[EAM (force field)] AuAl8 (I4/mmm), +1.5% biaxial strain in the (100) plane, other dimensions held: strain energy Es = 3.850 meV/atom, average in-plane stress (tensile positive) = 2.288 GPa
[BLYP] tin oxide (SnO2) (#227), -3.6% uniaxial strain along [110], other dimensions held: strain energy Es = 10.02 meV/atom, uniaxial normal stress (compression negative) = -5.657 GPa
[GFN1-xTB (tight binding)] ordered InAs0.875Sb0.125 (#115), +3.6% biaxial strain in the (001) plane, other dimensions held: strain energy Es = 22.89 meV/atom, average in-plane stress (tensile positive) = 3.260 GPa
[OFR2] AlAsSSe3 (#1), +1.6% uniaxial strain along [010], other dimensions held: strain energy Es = 0.503 meV/atom, uniaxial normal stress (compression negative) = 0.507 GPa
[SevenNet-0 (machine-learned potential)] intermetallic NbW2Mo8 (#12), -1.6% biaxial strain in the (010) plane: strain energy Es = 5.507 meV/atom, average in-plane stress (tensile positive) = -3.387 GPa
[MACE-MPA-0 (machine-learned potential)] rubidium platinum sulfide (Rb2Pt3S4) (#69), -2% biaxial strain in the (001) plane (remark: doubtful: it relaxed to a cell whose proportions differ from the given one's by over 8%): strain energy Es = 5.981 meV/atom, average in-plane stress (tensile positive) = -1.926 GPa
[rev-vdW-DF2] ScSb3Se4Te2 (#8), -3% uniaxial strain along [010], other dimensions held: strain energy Es = 7.082 meV/atom, uniaxial normal stress (compression negative) = -2.681 GPa
[PBEsol+D3(BJ)] barium lithium antimonide (BaLi4Sb2) (#166), +6.75% shear strain between [0001] and [11-20]: strain energy Es = 6.218 meV/atom, shear stress = 1.376 GPa
[PET-OMat-S (machine-learned potential)] TaV2MoO6 (R3), +1.6% biaxial strain in the (0001) plane, other dimensions held (remark: doubtful: it relaxed to a cell whose proportions differ from the given one's by over 8%): strain energy Es = 6.487 meV/atom, average in-plane stress (tensile positive) = 5.315 GPa
[SevenNet-l3i5 (machine-learned potential)] intermetallic Zr2CrAg (#123), +2% biaxial strain in the (001) plane, other dimensions held: strain energy Es = 12.10 meV/atom, average in-plane stress (tensile positive) = 4.900 GPa
[rigid-ion Morse (force field)] orthoenstatite-type MgGeO3, -1.5% biaxial strain in the (001) plane: strain energy Es = 2.959 meV/atom, average in-plane stress (tensile positive) = -2.724 GPa
[MACE-MPA-0 (machine-learned potential)] lead tin magnesium telluride (PbSnMgTe3) (#44), +1% biaxial strain in the (100) plane: strain energy Es = 1.394 meV/atom, average in-plane stress (tensile positive) = 0.692 GPa